PET-OMAD-S (machine-learned potential) gives cubic Si₃N₄ (at a pressure of 1.5 GPa) a ΔH relative to P31c of 55.64 meV atom⁻¹.